formula	space group	case	method	remark	log10 of the solubility in Ar atoms per host atom (100 °C)	log10 of the solubility in Ar atoms per host atom (400 °C)	log10 of the solubility in Ar atoms per host atom (800 °C)
Al	Fm-3m	Ar trapped at a vacancy, vacancies in equilibrium, under 1 bar of Ar, if no compound forms	PBEsol on rescaled r²SCAN geometries	not checked against measurements	-69.5	-41.4	-28.3